DFT results

rev-vdW-DF2//r²SCAN+rVV10 gives the etch step (*O)SiF3 + HF(g) → *OH + SiF4(g) (HF breaking the last Si-O back bond; once the site has reacted with 2 HF) on NH<sub>2</sub>-terminated α-cristobalite SiO<sub>2</sub>(101) at 4.9 NH<sub>2</sub> nm⁻² (1.63 nm² surface cell) (remark: not checked against measurements; a better way to the gas may need less; the surface is metastable, as it has a lower form) a desorption energy E<sub>des</sub> of the volatile product of 0.40 eV.